Compound, Symmetry, Case, Method, Remark, A_iso(²⁵Mg) [MHz], Anisotropic ²⁵Mg hyperfine coupling constant b (A∥ = a + 2b) [MHz]
alpha-quartz SiO2, P3221, "Mg on Si's site, charge -1, spin 1/2, about C1 symmetry, nucleus: Mg with 4 O at 1.84 to 2.01 Å, part of the defect, 2.01 Å from the atom with the most spin", PBEsol on HSE06 geometries, "HSE06, which gave the structure, may spread the hole too far; the isotropic part lacks core polarization", 3.35, -0.09
rock-salt MgO, -, "native oxygen interstitial, charge +1, spin 1/2, about C2h symmetry, nucleus: Mg with 6 O at 1.97 to 2.12 Å, 2.12 Å from the atom with the most spin, mean of 2 alike", r²SCAN on HSE06 geometries, the isotropic part lacks core polarization, 0.73, -0.42
ZnGaInO4, P2/m, "complex of a vacancy on the zinc sublattice and magnesium on the zinc site, Ga and Zn ordered in rows, charge -1, spin 1/2, about C1 symmetry, nucleus: Mg with 5 O at 1.98 to 2.09 Å, part of the defect, 4.02 Å from the atom with the most spin", r²SCAN on HSE06 geometries, this charge is never the stable one; the isotropic part lacks core polarization, 0.02, -0.06
4H-SiC, P63mc, "Mg on Si's site, 4H polytype, charge +1, spin 3/2, on the quasi-cubic site of Si, about C3v symmetry, nucleus: Mg with 4 C at 2.11 to 2.16 Å, part of the defect, 2.11 Å from the atom with the most spin", PBEsol on HSE06 geometries, the isotropic part lacks core polarization, 2.86, 0.09
rutile SnO2, P42/mnm, "Mg on Sn's site, charge 0, spin 1, about C2v symmetry, nucleus: Mg with 6 O at 2.01 to 2.22 Å, part of the defect, 2.22 Å from the atom with the most spin", PBEsol on HSE06 geometries, not a gapped ground state in this method; the isotropic part lacks core polarization, 1.40, 0.06
alpha-Al2O3, R-3c, "magnesium on the aluminum site, charge +1, spin 1, about C1 symmetry, nucleus: Mg with 6 O at 1.94 to 2.36 Å, part of the defect, 2.36 Å from the atom with the most spin", r²SCAN on HSE06 geometries, the isotropic part lacks core polarization, 0.92, -0.29
monoclinic HfO2, -, "magnesium on the hafnium site, charge -1, spin 1/2, about C1 symmetry, nucleus: Mg with 6 O at 2.02 to 2.25 Å, part of the defect, 2.17 Å from the atom with the most spin", HSE06, this charge is never the stable one; the isotropic part lacks core polarization, 1.96, -0.25